r2SCAN+rVV10 predicts that the (11-20) surface of TlHg3Cd3SnAs3Se12 (R3) (remark: may be polar) has a surface energy σ of 0.49 J/m2.
DFT-r2SCAN gives the (110) facet of cubic Sn3P4 (P-43m) a surface energy σ of 0.57 J/m2.